crystal; system; method; remark; result
clean W(110); "reaction Mo(MeCp)(CO)2(NO) → O* + C8H7MoNO2* (Mo(MeCp)(CO)2(NO) = dicarbonyl(methylcyclopentadienyl)(nitrosyl)molybdenum) at a full inhibitor layer of aniline (bound by aniline → C6H6N* + ½ H2; 2.7 per nm²), less one molecule per cell,, supercell area of 1.48 nm²"; rev-vdW-DF2//r2SCAN+rVV10; not checked against measurements; reaction energy from the separated reactants to the adsorbed products -6.78 eV
amorphous HfO₂ with 6.7 OH per 100 Å² of surface; "reaction C7H5O2* + H* → PhCOOH at a full inhibitor layer of benzoic acid (bound by PhCOOH + OH* → C7H5O2* + H2O; 5.0 per nm²), supercell area of 1.19 nm²"; HSE06-D3(BJ)//r2SCAN+rVV10; "r2SCAN+rVV10 missed its lab check on layers' densities and losses; one patch of a glass that a learned potential made"; "activation barrier 0.87 eV; ΔE_rxn to the adsorbed products 0.64 eV; reaction energy to the separated products 1.76 eV; energy required to desorb the gaseous product 1.12 eV"
clean (100) surface of TiN; "reaction RuO4 → RuO3* + O* at a full inhibitor layer of (dimethylamino)dimethyl(octyl)silane (bound by SiMe2(nOct)(NMe2) → SiC12H28N* + ½ H2; 1.1 per nm²), supercell area of 1.78 nm²"; rev-vdW-DF2//r2SCAN+rVV10; "not checked against measurements; from a constrained structure, not a true saddle; other bonds change too"; "transition-state level, with the zero of energy at the separated reactants -7.32 eV; ETS(inhibited) − ETS(uninhibited), each at its best site -1.71 eV"
amorphous SiO₂ with 4.1 OH per 100 Å² of surface; "reaction [C4H10O2Si]H* + Ru(EtCp)2 → [C4H10O2Si]Ru(EtCp)* + EtCpH (Ru(EtCp)2 = bis(ethylcyclopentadienyl)ruthenium) at a full inhibitor layer of butyltrihydroxysilane (bound by Si(nBu)(OH)3 + H* → SiC4H11O2* + H2O; 2.8 per nm²), less one molecule per cell,, surface cell area 1.45 nm², p = 10 Pa"; transition-state theory on rev-vdW-DF2//r2SCAN+rVV10; "not checked against measurements; one patch of a glass that a learned potential made; the separated products may be too high; the slab has a lower form; with estimated vibrations"; base-10 logarithm of the product desorption rate constant in s⁻¹ at 250 °C 5.3
clean Cu(111); "reaction Hf(NMe2)4 → C8H23HfN4* + H* (by C-H scission; Hf(NMe2)4 = tetrakis(dimethylamido)hafnium) at a full inhibitor layer of butanoic acid (bound by nPrCOOH → C4H7O2* + ½ H2; 6.1 per nm²), less one molecule per cell,, surface cell area 1.48 nm², p = 10 Pa"; transition-state theory on rev-vdW-DF2//r2SCAN+rVV10; "not checked against measurements; an unconfirmed saddle; the inhibitors move aside, over an unknown barrier; with estimated vibrations"; "Arrhenius activation energy at 250 °C, relative to the adsorbed state 2.53 eV; log10 of the forward rate constant from the adsorbed state (s⁻¹) at 250 °C -14.4; log10 of the reaction probability at 250 °C -29.7"
bare amorphous Al2O3; "HfCl4 adsorbed on a full inhibitor layer of aniline (bound by aniline → C6H6N* + H*; 2.7 per nm²), less one molecule per cell,, 1.11 nm² cell, gas at 10 Pa"; transition-state theory on r2SCAN+rVV10; "not checked against measurements; one patch of a glass that a learned potential made; with estimated vibrations"; log10 of the equilibrium fractional coverage of the molecular (non-dissociated) precursor state at 250 °C, ignoring its reactions 0.0
amorphous Si₃N₄ film surface with NH₂ and NH site densities of 4.3 and 4.3 nm⁻², respectively; "reaction N-H* + Hf(NMe2)4 → N-Hf(NMe2)3* + HNMe2 (Hf(NMe2)4 = tetrakis(dimethylamido)hafnium) at a full inhibitor layer of pinacolborane (bound by HBpin + H* → BC6H12O2* + H2; 1.7 per nm²), less one molecule per cell,, supercell area of 1.16 nm²"; HSE06-D3(BJ)//r2SCAN+rVV10; "not checked against measurements; crowded by its periodic images; its edge-sharing tetrahedra may be unusually reactive; one patch of a glass that a learned potential made; the slab has a lower form"; energy barrier with respect to the adsorbed state 0.24 eV
clean Ru(0001); "reaction Ru(EtCp)2 → C14H17Ru* + H* (by C-H scission; Ru(EtCp)2 = bis(ethylcyclopentadienyl)ruthenium) at a full inhibitor layer of imidazole (bound by imidazole → C3H3N2* + ½ H2; 4.4 per nm²), less one molecule per cell,, surface cell area 1.57 nm², p = 10 Pa"; transition-state theory on optB88-vdW//r2SCAN+rVV10; "not checked against measurements; assumes that the H is carried off; with estimated vibrations"; "log10 of the site-normalized net reaction rate in s⁻¹ at 150 °C, with competing channels neglected 3.9; log10 of the site-normalized net reaction rate in s⁻¹ at 250 °C, with competing channels neglected 3.2; log10 of the site-normalized net reaction rate in s⁻¹ at 350 °C, with competing channels neglected 2.5"
hydroxylated monoclinic ZrO2(-111), with 4.5 bridging OH per nm², carrying the product of O-H* + MoO2(acac)2 → O-MoO2(acac)* + Hacac; reaction MoO2(acac)* + H2 → MoHO(OH)(acac)*, supercell area of 1.33 nm²; optB88-vdW//r2SCAN+rVV10; not checked against measurements; "energy barrier with respect to the adsorbed state 1.52 eV; transition-state level, with the zero of energy at the separated reactants 1.35 eV; reaction energy from the separated reactants to the adsorbed products 0.51 eV"
disordered RuO2 layer on Ru(0001), with 3.8 OH per nm² (a model of ruthenium's native oxide), carrying the product of O-H* + MoOCl4 → O-MoOCl3* + HCl; reaction MoOCl3* + H2 → MoHCl3(OH)*, 1.57 nm² cell, gas at 10 Pa; transition-state theory on rev-vdW-DF2//r2SCAN+rVV10; "not checked against measurements; its electronic state is in doubt; one patch of a glass that a learned potential made; with estimated vibrations"; log10 of the forward rate constant from the adsorbed state (s⁻¹) at 250 °C -0.5
clean Mo(110); "tricarbonyl(cycloheptatriene)molybdenum adsorbed on a full inhibitor layer of acetic acid (bound by AcOH → C2H3O* + O* + ½ H2; 3.9 per nm²), supercell area of 1.54 nm²"; transition-state theory on r2SCAN+rVV10; "not checked against measurements; with estimated vibrations"; "Arrhenius activation energy of molecular desorption at 250 °C 0.72 eV; log10(ν_des / s⁻¹) for desorption of the intact molecule at 250 °C 17.9; log10[k_des,mol (s⁻¹)] at 150 °C 9.4; log10[k_des,mol (s⁻¹)] at 250 °C 11.0; log10[k_des,mol (s⁻¹)] at 350 °C 12.1"